Na2NbSe3 in P6_3/mcm, No. 193; r²SCAN+rVV10; mass per unit volume: 4.57 g/cm³; decomposition energy ΔE_d (compound minus competing phases): 82 meV atom⁻¹; cohesion energy: 3.95 eV/atom